First-principles data

LAK on r2SCAN geometries predicts that an O atom (bonded to 2 In and 1 Zn at 1.95 to 2.13 Å) in a-InGaZnO₄ model prepared by cooling at 270 K/ps (quenched, defect-free, sample ID 5) (remark: such values missed their lab check; a learned potential made the glass) has a ¹⁷O C_Q of 4.82 MHz.